the dissociation of SiF3CH3* into SiF2CH3* and F* on Si-terminated hexagonal MoSi2(10-11) was studied in optB88-vdW//rev-vdW-DF2 (remark: not checked against measurements), where its ΔE_rxn (species adsorbed separately) equals 0.10 eV.
the reaction Mo((CH3)3CN)2Cl2* + H* → Mo((CH3)3CN)2Cl* + HCl* on Mo(110) was studied in RPBE//rev-vdW-DF2 (remark: this method puts whole depositions too far uphill), where its ΔE_rxn (species adsorbed separately) equals 2.15 eV.
The reaction [C6H15O3Si]* + HfCl4 → Cl* + [C6H15O3Si]HfCl3* at a full inhibitor layer of trimethoxy(propyl)silane (bound by Si(nPr)(OMe)3 → SiC6H15O3* + ½ H2; 1.9 per nm²) on bare ruthenium(0001) (1.57 nm² periodic slab model) was studied in optB88-vdW//r2SCAN+rVV10 (remark: not checked against measurements; other bonds change too), where its reaction energy before product desorption, relative to the separated reactants equals -0.87 eV.
The reaction O-H* + HfCp(NMe2)3 → O-Hf(C5H5)(NMe2)2* + HNMe2 (HfCp(NMe2)3 = (cyclopentadienyl)tris(dimethylamido)hafnium) at a full inhibitor layer of trimethoxy(propyl)silane (bound by Si(nPr)(OMe)3 + H* → SiC5H13O2* + CH4O; 2.8 per nm²) on a-SiO2 slab with 4.1 surface OH per nm² (1.45 nm² periodic slab model) was studied in ωB97M-V//r2SCAN+rVV10 (remark: not checked against measurements; one patch of a glass that a learned potential made; the slab has a lower form), where its ΔE_rxn (separated reactants → separated products) equals 0.75 eV.
Within rev-vdW-DF2, the reaction Ti(NH)I4* → TiI4* + NH* on N/Ti-terminated TiN(100) (remark: this method puts whole depositions too far uphill; an adsorbed state has a lower form, perhaps behind a barrier) is found to have a ΔE_rxn (species adsorbed separately) of 2.30 eV.
the CHNH* fragmentation step giving CH* + NH* on an Rh(111) slab was studied in rev-vdW-DF2 (remark: not checked against measurements), where its ΔE_rxn (species adsorbed separately) equals -0.61 eV.
the dissociation step CO(a) → C(a) + O(a) on Ir(111) with a pre-existing adlayer of 3.9 C atoms per nm² (periodic surface cell of 1.03 square nanometres) was studied in RPBE//rev-vdW-DF2 (remark: not checked against measurements; the search may have missed a lower arrangement of the layer), where its ΔE_rxn (species adsorbed separately) equals 2.68 eV.
The etch step (*Si)2GeCl2 → the surface without it + GeCl2(g) (GeCl2 leaving; once the site has reacted with 1 Cl2; Ge in place of the reacting Si atom) on Si(100) 2×1 with both atoms of every dimer bearing one Cl (in-plane supercell area: 1.18 nm2) was studied in r2SCAN+rVV10 (remark: not checked against measurements; includes the strain of a crowded layer), where its reaction energy with the products still adsorbed equals 0.40 eV.
hydrogen loss from adsorbed SiH2Cl2 (SiH2Cl2* → SiHCl2* + H*) on the Si-terminated C54-TiSi2(111) slab carrying 3.7 preadsorbed N(CH3)2/nm² (periodic surface cell of 1.36 square nanometres) was studied in RPBE//rev-vdW-DF2 (remark: not checked against measurements; an adsorbed state may be short-lived; it may split as it lands; the layer rearranges into a higher form than its reference, and a lower one may exist), where its ΔE_rxn (species adsorbed separately) equals 0.40 eV.
C2H4(ads) → 2 CH2(ads) on Mo3Si(110) with Si termination was studied in rev-vdW-DF2 (remark: not checked against measurements), where its ΔE_rxn (species adsorbed separately) equals 0.23 eV.
The reaction AlMe2(OiPr) → AlMe(OiPr)* + Me* (AlMe2(OiPr) = isopropoxodimethylaluminium) at a full inhibitor layer of acetic acid (bound by AcOH → C2H3O2* + ½ H2; 7.4 per nm²), less one molecule per cell, on bare tungsten(110) (1.48 nm² periodic slab model) was studied in optB88-vdW//r2SCAN+rVV10 (remark: not checked against measurements; the inhibitors move aside, over an unknown barrier), where its reaction energy before product desorption, relative to the separated reactants equals -0.60 eV.
the reaction CH2CHCH2O* + O* → CH2CHCHO* + OH* on the Cu(111) surface was studied in RPBE//rev-vdW-DF2 (remark: not checked against measurements), where its ΔE_rxn (species adsorbed separately) equals -0.29 eV.